{"formula": "FeCo2Zn", "sg": "P4/mmm", "case": "(110) surface, 4.0 Å film", "xc": "GGA-PBE", "average distance from each atom to its closest neighbor [angstrom]": 2.412, "slab thickness between the outermost nuclei [angstrom]": 2.659, "smallest interatomic separation [angstrom]": 2.357}
{"formula": "RuFe2Ni", "sg": "P4/mmm, No. 123", "case": "(110) surface, slab thickness = 4.2 Å", "xc": "GGA-PBE", "surface energy γ [J/m²]": 2.01}
{"formula": "ordered Sn0.5Si0.5O2", "sg": "Cmmm, No. 65", "case": "(010) surface, slab thickness = 6.4 Å", "xc": "DFT-LDA", "average distance from each atom to its closest neighbor [angstrom]": 1.837, "slab thickness between the outermost nuclei [angstrom]": 5.765, "smallest interatomic separation [angstrom]": 1.724}
{"formula": "InCu3O2", "sg": "R-3m, No. 166", "xc": "WC", "DOS within ~0.2 eV of EF [states/eV per atom]": 0.074}